Ti₂MnCo₂Sb₃ [P3₁] by DFT-r2SCAN => volumetric mass density 7.13 g/cc, cohesive energy Ec 4.11 eV per atom, N(EF) 0.376 per eV per atom
Tl₂ScInSe₄ [P2/m] by r2SCAN+rVV10 => E_f -1.03 eV per atom
Rb₄F₇ [I23] by DFT-r2SCAN => volumetric mass density 3.64 g/cc, signed distance to the hull of all other phases (positive above) 70 meV atom⁻¹, cohesive energy Ec 2.95 eV per atom
Na₂Zn₆O₇ [C2/m] by DFT-r2SCAN => average volume per atom 12.2 Å3/atom
MgZn2As2 [P-3m1] by DFT-HSE06 => theoretical band gap 0.69 eV
Cu₂AlBS₄ [Pmn2₁] by DFT-r2SCAN => average volume per atom 16.1 Å3/atom
CsRu₂Se₃ [Cmcm] by r2SCANh => E_f -0.65 eV per atom
KLuW2O8 [C2/c] by DFT-HSE06 => theoretical min. direct gap 5.06 eV
BeP₂O₄F₄ [I4̄2d] by DFT-HSE06 => theoretical band gap 8.30 eV
Cs₃LiSn₄ [P4̄m2] by DFT-HSE06 => theoretical band gap 0.81 eV
CsDySe2 [P63/mmc] by r2SCAN+rVV10 => volumetric mass density 5.92 g/cc, signed distance to the hull of all other phases (positive above) -102 meV atom⁻¹
IrAu₃Zn₄ [R3] by DFT-r2SCAN => shear modulus μ 23 GPa, tensile modulus 67 GPa
LiMn₂SbO₆ [R3] by DFT-r2SCAN => largest local moment 4.01 μ_B, magnetization 0.00 T, magnetic energy difference ΔE = E_other − EFM (lowest-energy other order) -10 meV per magnetic atom
BaRuTeO₆ [P312] by DFT-r2SCAN (remark: the magnetic order is undecided) => magnetization M 0.00 μB per atom
CuAs₂Cl [C2/m] by the RPA on formation and cohesion (on PBEsol's orbitals) (remark: from grey As) => E_f (RPA) -0.31 eV per atom
Na₃Mn₃BiP₂ [C2/m] by r2SCAN+rVV10 => volumetric mass density 4.45 g/cc
TlAuHfSe₃ [Cmcm] by DFT-HSE06 => theoretical band gap 0.88 eV
BiAuBr₆ [C2/c] by DFT-HSE06 => theoretical min. direct gap 2.28 eV
Na₂BaSiO₄ [I4̄2m] by DFT-r2SCAN => magnetization M 0.00 μB per atom
LiCu₄FeO₈ [F4̄3m] by DFT-r2SCAN => E_f -1.00 eV per atom
Ag₂PtCl₆ [R3̄] by r2SCAN+rVV10 => E_f -0.72 eV per atom; vs experimental value: Ag2PtCl6 (Fm-3m): formation enthalpy = -528 kJ/mol (298 K)
AlSiP [Pnma], gap: HSE06, wavelength: 589, thickness: 500 by r2SCAN with independent particles and HSE06's gap, at long wavelengths => n(0) (IPA) 2.99, long-wavelength birefringence in the independent-particle approximation 0.093
MnOs₂O₆ [P321] by DFT-r2SCAN => magnetization M 0.11 μB per atom
Ni₆CoO₇ [R3m] by r2SCAN+U => theoretical band gap 0.35 eV